Calculated properties

r²SCAN+rVV10 with HSE06 band edges predicts that interstitial H in Cu2Al2Te3Se in C2 has a (+1/-1) transition level above the valence band of 0.60 eV and a (+1/-1) transition level below the conduction band of 1.45 eV.